DFT results

## Ti3IrPt2Si3 (P3m1)
r2SCAN+rVV10 results
remark: doubtful: it includes the strain energy of another functional's geometry
formation energy: -0.63 eV/atom

## tetragonal Ru5Mo2Nb3 (P4/mmm)
r2SCAN results
density of states within about 0.2 eV of the Fermi level: 1.055 states/eV per atom

## ZrTiTe4 (P2/m), +2% uniaxial strain along [001]
rev-vdW-DF2 results
density of states within about 0.2 eV of the Fermi level: 0.373 states/eV per atom
energy relative to the unstrained cell: 2.423 meV/atom
uniaxial stress, positive in tension: 1.415 GPa

## monoclinic SnAgFrCl2F4 (C2)
PET-MAD-S 1.6 (machine-learned potential) results
volume: 25.3 Å³/atom

## hexagonal GaAuSc (P-6m2)
revTPSS results
reflectance at 589 nm: 48.83 %
refractive index at 589 nm: 2.566
extinction coefficient at 589 nm: 2.710
refractive index at 193 nm: 1.381
extinction coefficient at 193 nm: 2.148

## A15 Nb3Si (Pm-3n), +2.4% uniaxial strain along [001], other dimensions held
r2SCAN results
theoretical band gap: 0.00 eV
lab value: unstrained Nb3Si (A15, Pm-3n): band gap = 0 eV (a metal, no gap)

## tetragonal Ir4TaCa2Si3 (P-4m2)
SevenNet-0 (machine-learned potential) results
lowest optical phonon at the zone centre (negative if imaginary): 47.66 cm⁻¹

## orthorhombic C4H10N2O2 (Pnma), biaxially strained by +0.8% in the (100) plane
HSE06+D3 results
theoretical band gap: 6.15 eV

## C14H4S12 (P21), -0.8% uniaxial strain along [100]
r2SCAN+D3(BJ) results
remark: doubtful: the cell isn't fully relaxed
theoretical smallest direct gap: 1.362 eV

## HP-clinoenstatite magnesium metasilicate
revTPSS results
theoretical smallest direct gap: 4.989 eV
lab value: MgSiO3 (enstatite, Pbca): band gap = 8.8 eV (300 K, normal-incidence specular reflectance)

## rhombohedral W2Ta5 (R-3m)
PET-MAD-S 1.6 (machine-learned potential) results
lowest optical phonon at the zone centre (negative if imaginary): 86.40 cm⁻¹

## orthorhombic SnCoFeCuGe (Pmma), parallel (FM) spin order
PBEsol results
largest spin moment on one atom: 1.383 μB
density of states within about 0.4 eV of the Fermi level: 0.719 states/eV per atom
spin polarisation near the Fermi level: -15.18 %